Computed values

DFT (r2SCAN) run on Lu4CuIn3 in P4/mmm, under biaxial strain of +1.6% in the (001) plane finished: V/N = 23.6 A^3/atom
HSE06+D3(BJ) run on C4H5F2NO2 in P2_1/c, at 1.5 gigapascals (remark: doubtful) finished: mh* (harmonic average over directions) = 7.647 m₀
r²SCAN+D4 run on Al5Sb3Se3 in Pmm2, uniaxial strain ∥ [010]: +2.4% finished: effective mass of electrons = 0.24 m₀
PBE0 run on CsGeS3 in P-1, on the lattice of CsSnS3 finished: calculated band gap = 3.16 eV